Computed values

Task: estimate the MGGAC result for the neutral point defect O_i in cubic O6PtRa2Sc [Fm-3m] (40-atom cell).
Answer: electronic density of states near the Fermi level (within about 0.4 eV) 0.473 states/eV per atom

Task: estimate the LDA result for an orthorhombic Al2Ti(010) slab [Pmmn] (5.6 Å film).
Answer: electron work function 4.0 eV

Task: estimate the MACE-MPA-0 (machine-learned potential) result for cubic CeInPt4 [F-43m].
Answer: average volume per atom 19 Å3/atom

Task: estimate the r2SCAN-L result for V substituting for Nb in NbRhCu4 [F-43m] (1 in 4).
Answer: electronic density of states near the Fermi level (within about 0.4 eV) 0.489 states/eV per atom

Measurements on undoped CdS (hexagonal (greenockite)) find a band gap of 2.42 eV (direct).
Task: estimate the HISS result for Gd substituting for Cd in rock-salt CdS [Fm-3m] (1 in 16).
Answer: calculated largest energy gap near the Fermi level 1.645 eV and calculated E_LUMO − E_HOMO 0.000 eV

Q: What does PBEsol+D3 give for a rhombohedral AlGa2InO6(11-20) slab [R-3] (10.3 Å film)?
A: The E_vac − E_CBM is 5.1 eV.

Q: What does PBEsol give for the point defect C_S in trigonal niobium(II) sulfide [P-3m1] (1 in 18)?
A: The ΔE_sub is 1.8 eV.

Task: estimate the vdW-DF-cx result for the neutral point defect V_Nb in tetragonal Ba3KNb4O12 [P4/mmm] (40-atom cell).
Answer: electronic density of states near the Fermi level (within about 0.4 eV) 0.103 states/eV per atom

Task: estimate the r2SCAN result for trigonal ordered In0.25Ga0.75N [P3m1].
Answer: lattice parameter a 3.267 Å and c-axis lattice parameter 21.44 Å

Task: estimate the r2SCAN+rVV10 result for the (10-10) surface of Pb3Sn3S2Se4 [P-3m1] (3.6 Å film).
Answer: IP 4.7 eV

Q: What does PBEsol give for a rhombohedral KPrS2(11-20) slab [R-3m] (4.1 Å film)?
A: The E_vac − E_CBM is 3.2 eV.

Task: estimate the r2SCAN+SOC result for a rhombohedral C2Zr3(11-20) slab [R-3m] (5.0 Å film).
Answer: electronic density of states near the Fermi level (within about 0.2 eV) 0.707 states/eV per atom

Task: estimate the r2SCAN result for a monoclinic Cu2Sn4Sr3(110) slab [C2/m] (8.5 Å film).
Answer: mean NN distance 2.767 Å, distance between the top and bottom atomic planes of the slab 7.238 Å and closest atom–atom distance 2.515 Å

Task: estimate the rev-vdW-DF2 result for the point defect In_V in trigonal CV2 [P-3m1] (1 in 18) (remark: doubtful: it includes the strain energy of another functional's geometry).
Answer: ΔE_sub 3.3 eV

Task: estimate the PBEsol+DMFT result for tetragonal Ba2CaO6Ru [I4/m] (remark: not the ground state).
Answer: highest long-lived on-site d-electron moment in the paramagnetic (PM) phase 1.318 μ_B and largest instantaneous d-shell magnetic moment 2.041 μ_B

Q: What does PET-OMat-S (machine-learned potential) give for triclinic Al2Cu4In2S6SeTe [P1]?
A: The ΔH_f is -0.6 eV atom⁻¹.